First-principles data

Task: estimate the r2SCAN-D4/SMD//B3LYP-D4 result for H2O, assisted by H3PO4, cleaving the Si-Si bond of Si(OH)F-Si in water on an edge of a ten-atom silicon cluster capped with H modelling a (100) surface (extra explicit waters: 3, etchant: 1 M, mechanism: associative) (remark: this method missed its lab check; in ωB97M-V/SMD it lies below a neighboring minimum, so is no barrier from that side).
Answer: ΔG_TS1 referenced to the separate reactants (Si–O bond making and H transfer, T = 25 °C) 66.2 kJ mol⁻¹

Q: What does PBE0-D3(BJ)/SMD//B3LYP-D4 give for water-induced Si–N bond scission in aqueous Si(OH)3-N(CH3)SiH3 (a molecular model of SiCN) (associative route in pure H₂O, 3 explicit waters in addition to the reactants) (remark: this method missed its lab check; in ωB97M-V/SMD it lies below a neighboring minimum, so is no barrier from that side)?
A: The ΔG_TS1 relative to the sum of the isolated reactants (Si–O bond making, T = 25 °C) is 75.5 kJ mol⁻¹.

Task: estimate the r2SCAN-D4/SMD//B3LYP-D4 result for hydrolysis of the Ge–O bond of Ge(OH)3-OSiH3 (a cluster model of SiGe oxide) in aqueous solution (associative route in pure H₂O, 6 explicit waters in addition to the reactants) (remark: this method missed its lab check; in ωB97M-V/SMD it lies below a neighboring minimum, so is no barrier from that side).
Answer: ΔG_TS1 relative to the sum of the isolated reactants (Ge–O bond making, T = 25 °C) 17.4 kJ mol⁻¹ and TS2 free energy referenced to the free reactants (H-transfer step, T = 25 °C) 14.3 kJ mol⁻¹

Task: estimate the ωB97M-V/C-PCM//B3LYP-D4 result for the aqueous cleavage of the Si-N bond of SiF3-NHSiH3 (a cluster model of silicon nitride) by HF2⁻ (1 further explicit water, etchant at 1 mol/L, associative path) (remark: this method missed its lab check; the vibrations don't confirm a saddle; with so few waters the separated reactants lie too high, so the etchant seems too reactive).
Answer: ΔG_TS1 relative to the sum of the isolated reactants (Si–F bond making, T = 25 °C) 26.8 kJ mol⁻¹

Q: What does r2SCAN-D4/SMD//B3LYP-D4 give for wet-chemical Si-Ge bond oxidation in SiGe (Si(OH)3-GeH3 cluster) by aqueous H2O2 containing HF (+3 explicit H2O, [preassociated etchant] = 1 M, stepwise oxidation) (remark: this method missed its lab check; in ωB97M-V/SMD it lies below a neighboring minimum, so is no barrier from that side)?
A: The ΔG_TS1 referenced to the separate reactants (Si–O bond making and H transfer, T = 25 °C) is 53.7 kJ mol⁻¹.

Task: estimate the DLPNO-CCSD(T)/CBS//B3LYP-D4 plus ωB97M-V/SMD solvation result for the aqueous cleavage of the Si-O bond of Si(OH)3-OH by H3PO4 (1 further explicit water, etchant at 1 mol/L, associative path) (remark: this method missed its lab check; in ωB97M-V/SMD it lies below a neighboring minimum, so is no barrier from that side).
Answer: ΔG_TS1 referenced to the separate reactants (Si–O bond making and H transfer, T = 25 °C) 55.7 kJ mol⁻¹

Task: estimate the PBE0-D3(BJ)/SMD//B3LYP-D4 result for the attack of H3PO4 in water that splits the In–O bond of the anionic indium silicate model cluster [In(OH)3–OSi(OH)3]⁻ (3 additional explicit water molecules, 1 M etchant, pathway in which the metal first binds the incoming group) (remark: this method missed its lab check; includes the metal's uptake of water; the metal may hold too few waters; forms with a further bridge, which can be much lower, were left out).
Answer: Gibbs energy of the first transition state relative to the separated reactants (In-O forms and In-O breaks, 25 °C) -33.2 kJ/mol and ΔG of the product complex vs. separated reactants (25 °C) -58.6 kJ mol⁻¹

Task: estimate the DLPNO-CCSD(T)/CBS//B3LYP-D4 plus ωB97M-V/SMD solvation result for the aqueous cleavage of the Si-C bond of Si(OH)3-CH3 (a cluster model of a low-k organosilicate) by acid hydrolysis with H3O⁺ (no further explicit waters, etchant at 1 mol/L, direct path with no adduct) (remark: this method missed its lab check; with so few waters the separated reactants lie too high, so the etchant seems too reactive).
Answer: free energy of TS1 (H transfer) relative to isolated reactants at 25 °C 132.0 kJ mol⁻¹, Gibbs energy change on forming the intermediate (bond not yet broken) from the isolated reactants at 25 °C 107.2 kJ mol⁻¹, Gibbs energy of the second transition state relative to the separated reactants (Si-O forms and Si-C breaks, 25 °C) 121.8 kJ/mol and ΔG of the product complex vs. separated reactants (25 °C) -38.4 kJ mol⁻¹